Simulation summary

r2SCAN molecular dynamics predicts that the recoil ejection of Si from the surface of bare Si0.5Ge0.5(100)-p(2×2) with asymmetric dimers (kick 25° from the outward normal at a random open azimuth to the Si atom, which has 3 Si-Ge bonds to the surface and lies 0.88 Å below the highest atom, 1.22 nm² cell at 0 K, one trajectory after a recoil of 6.818 eV) has a kinetic energy of the Si along the normal (at 9.34 fs) of 5.01 eV, a kinetic energy of the Si along the normal (at 18.02 fs) of 4.30 eV, a kinetic energy of the Si along the normal (at 27.41 fs) of 3.64 eV, a kinetic energy of the Si along the normal (at 37.96 fs) of 2.56 eV, a kinetic energy of the Si along the normal (at 50.81 fs) of 1.56 eV and a kinetic energy of the Si along the normal (at 69.84 fs) of 0.87 eV.